Calculations on SiFI2* → SiI2* + F* on Si/Ti-terminated Ti5Si3(0001) with rev-vdW-DF2 (remark: not checked against measurements; the program warned about an electronic state) yield a surface reaction energy ΔE, each adsorbate in its own cell of -1.24 eV.